DFT results

Within r2SCAN, palladium germanide (Pd3Ge) [Pm-3m, no. 221] (remark: without LO-TO splitting) is found to have a maximum zone-center phonon frequency (no LO-TO splitting) of 221 1/cm.

Ni3PtAl4 [Pmmm] was studied in r2SCAN, where its V/N equals 12 Å³ per atom.